* the reaction Cu(hfac)2* → Cu(CF3C(O)CC(CF3)O)(hfac)* + H* on Al-terminated θ-CuAl2(001) precovered with 2.7 CH3 per nm², 1.83 nm² cell, hfac: hexafluoroacetylacetonate: harmonic transition-state theory on rev-vdW-DF2 (remark: this method missed its lab check on clean surfaces' barriers; the barrier may be too high, as the path starts above the reactants' lowest state; the surface itself rearranges; may be too fast, as any rise to the separated fragments isn't counted) log10 of the reactive uptake coefficient at 300 °C, excluding site blocking by the layer 0.0
* gas-phase electron-impact dissociative ionization e + GaH2(NH3) → GaH2⁺ + NH3 + 2e: CCSD(T)//ωB97X-D3(BJ) (remark: not checked against measurements) thermodynamic threshold energy at 0 K 7.70 eV
* 5-layer stack of BN in Ab Ca Ac Cb Bc stacking, site order: bottom to top, uppercase = anion: rev-vdW-DF2 with spin-orbit coupling (remark: not checked against measurements) conduction band minimum at M relative to the top vacuum level -1.736 eV, fraction of the CBM probability density in layer 1 from the bottom 1 %, fraction of the CBM probability density in layer 2 from the bottom 8 %, fraction of the CBM probability density in layer 3 from the bottom 24 %, fraction of the CBM probability density in layer 4 from the bottom 42 %, fraction of the CBM probability density in layer 5 from the bottom 26 %
* the gas-phase dissociative electron attachment e⁻ + MoBr2(CO)3 → MoBr2(CO)2⁻ + CO: r2SCAN-D4//ωB97X-D3(BJ) (remark: not checked against measurements; a ground state's spin is unsure) thermodynamic threshold energy at 0 K -1.77 eV
* aqueous oxidation of the Si-Si bond of SiH2(SiH3)-SiH3 (a cluster model of silicon) by H2O2 with F⁻, stepwise oxidation by 1 molar preassociated etchant with 3 added explicit waters: ωB97M-V/SMD//B3LYP-D4 (remark: this method missed its lab check) E_elec(RC) rel. to isolated reactants -21.0 kJ mol⁻¹, Eel(TS1) − Eel(separated reactants) for Si–O bond formation with 2 H transfers 32.5 kJ mol⁻¹, electronic energy of the intermediate relative to the separated reactants (with the bond whole) 24.2 kJ/mol, electronic energy of the second transition state relative to the separated reactants (Si-O forms, Si-Si breaks, O-O breaks and 4 H transfers) 65.2 kJ/mol, E_elec(PC) rel. to isolated reactants -528.6 kJ mol⁻¹
* rutile TiO2/ZrO2 (110) superlattice, alternating 2 and 1 cation planes, relaxed to zero stress, space group P-1, ideal rutile axes with a ≤ b, single-domain response at constant strain and 0 K: r2SCAN+rVV10 with PBEsol's Born charges and ε∞ (remark: this method missed its lab check; the rutile cell can't hold a distortion that may lower it; undoped rutile TiO2 comes out much too soft) average static dielectric constant 71.3, static dielectric constant perpendicular to the layers 74.0, static relative permittivity along the a axis 49.5, static dielectric tensor component εbb 54.3, static dielectric constant along c 110
* H3O⁺-mediated Si–O bond hydrolysis in SiF3–OSiH3 (SiO2 cluster model) in aqueous solution, associative pathway, 3 additional explicit waters, etchant concentration 1 mol/L: B3LYP-D4/C-PCM (remark: this method missed its lab check; probably too high, as the hydronium must stay beside the bond) Gibbs free energy increase at 25 °C between the two points that define the ωB97M-V barrier 63.2 kJ mol⁻¹
* gaseous MoOCl2, name: dichlorooxomolybdenum: ωB97M-V//ωB97X-D3(BJ) molybdenum 4d content of the orbital vacated by vertical electron removal 66 %, chlorine 3p content of the orbital vacated by vertical electron removal 32 %, RMS radius of the orbital vacated by vertical ionization 1.6 Å
* cubic diamond (carbon), Al substitutional, charge +1, spin 1, about C3v symmetry, nucleus: C with 4 C at 1.53 to 1.54 Å, 3.73 Å from the atom with the most spin, mean of 6 alike: PBEsol on HSE06 geometries (remark: probably depends on the cell's size) isotropic HFCC for ¹³C 0.76 MHz, dipolar ¹³C hyperfine coupling constant T (A∥ = a_iso + 2T) 0.84 MHz, atomic spin population (Voronoi partitioning) 0.011 electrons
* amorphous In-Ga-Zn-O (In:Ga:Zn = 5:1:3), O atom (neighbours Zn at 2.01 Å (which has 4 O), In at 2.13 Å (5 O), In at 2.15 Å (5 O), Zn at 2.16 Å (4 O); 2.31 Å from the defect) at an O vacancy (charge +2; the missing O was bonded to 2 In, 1 Ga and 1 Zn; nearest metals In at 2.3 Å, In at 2.3 Å, Zn at 2.5 Å, Ga at 2.9 Å and In at 3.3 Å), broadened by 1 eV, energy scale aligned to the experimental peak of ZnO: r2SCAN with half a core hole (remark: not checked against measurements; a learned potential made the glass; the structure isn't a minimum in HSE06; includes a lasting rearrangement of the glass) oxygen K-edge photoabsorption cross section at peak 1 of 3 1.07 Mb, σ_peak (O K-edge, 2nd of 3 peaks) 0.57 Mb, maximum cross-section of the 3rd of 3 peaks in the O K-edge absorption spectrum 0.80 Mb
* gaseous Hf(OtBu)2, name: bis(tert-butoxo)hafnium: PBE0-D3(BJ)//ωB97X-D3(BJ) (remark: not checked against measurements) vertical ionization potential 6.14 eV, adiabatic ionization potential 5.71 eV, EA_ad 0.25 eV, vertical detachment energy of the anion 0.55 eV
* reactant complex of the gas-phase ligand exchange MoH2Cp2 + AlCl3 → MoHCp2Cl + AlHCl2, singlet state: ωB97X-D3(BJ) Al–H distance (bond formed in the reaction) 1.95 Å, bond order (Mayer) of the Al–H bond formed on going from reactants to products 0.20